Computed values

| crystal | space group | method | formation enthalpy [eV per atom] |
|---|---|---|---|
| YCrCoSi2 | P4/nmm | r2SCAN meta-GGA | -0.65 |